Calculations on the reaction MoF6* → MoF5* + F* on Mo(111) with r2SCAN+rVV10//rev-vdW-DF2 (remark: this method puts whole depositions too far uphill) yield a reaction energy with each species adsorbed separately of -2.43 eV.
Calculations on the decomposition of surface-bound HCHO to surface-bound HCO and hydrogen adatom on Ru(0001) with rev-vdW-DF2 (remark: not checked against measurements) yield a reaction energy with each species adsorbed separately of -0.42 eV.